1. IrAl in No. 221, V_Al–P complex: PBEsol on rescaled r²SCAN geometries (remark: not checked against measurements; the real crystal is probably full of vacancies, unlike this ideal one; the small cell strains the interstitial, raising its energy) log10 of the vacancy concentration per host atom required to trap 50% of the P at 100 °C -65.7, log10 of the vacancy concentration per host atom required to trap 50% of the P at 400 °C -36.7, log10 of the vacancy concentration per host atom required to trap 50% of the P at 800 °C -23.2
2. molybdenum (Mo) in No. 229, one phosphorus atom captured by a single vacancy: r²SCAN (remark: not checked against measurements) log10 of the vacancy concentration per host atom required to trap 50% of the P at 100 °C -94.4, log10 of the vacancy concentration per host atom required to trap 50% of the P at 400 °C -52.7, log10 of the vacancy concentration per host atom required to trap 50% of the P at 800 °C -33.4
3. TiAl in P4/mmm, P trapped at a vacancy of Al: RPBE on rescaled r²SCAN geometries (remark: not checked against measurements; run without spin, though r2SCAN would give the crystal moments) log10 of the vacancy concentration per host atom required to trap 50% of the P at 100 °C -54.7, log10 of the vacancy concentration per host atom required to trap 50% of the P at 400 °C -31.0, log10 of the vacancy concentration per host atom required to trap 50% of the P at 800 °C -20.0
4. scandium trialuminide (Al3Sc) in No. 221, V_Al–P complex: PBEsol on rescaled r²SCAN geometries (remark: not checked against measurements) log10 of the vacancy concentration per host atom required to trap 50% of the P at 100 °C -45.7, log10 of the vacancy concentration per host atom required to trap 50% of the P at 400 °C -25.6, log10 of the vacancy concentration per host atom required to trap 50% of the P at 800 °C -16.3
5. copper dialuminide (CuAl2) in No. 140, V_Al–P complex: r²SCAN (remark: not checked against measurements) log10 of the vacancy concentration per host atom required to trap 50% of the P at 100 °C -26.2, log10 of the vacancy concentration per host atom required to trap 50% of the P at 400 °C -14.7, log10 of the vacancy concentration per host atom required to trap 50% of the P at 800 °C -9.3
6. copper (Cu) in No. 225, one phosphorus atom captured by a single vacancy: PBEsol on rescaled r²SCAN geometries (remark: not checked against measurements) log10 of the vacancy concentration per host atom required to trap 50% of the P at 100 °C -49.6, log10 of the vacancy concentration per host atom required to trap 50% of the P at 400 °C -27.4, log10 of the vacancy concentration per host atom required to trap 50% of the P at 800 °C -17.1